DFT results

| Crystal | Space group | Case | Functional | Calculated energy gap [eV] |
|---|---|---|---|---|
| Zn3Al3As2PS3 | Cm | - | DD-RSH-CAM | 2.76 |
| ScAsTe | P4/nmm | (1 0 0) face, thickness t = 3.9 Å | HSE12s+SOC | 0.61 |
| ScHf2Si2 | P4/mbm | (100) surface, 10.5 Å film | HSE03+SOC | 0.00 |
| Ba2AgSbO6 | I4/m | (1 0 0) face, thickness t = 11.2 Å | HSE06 | 1.60 |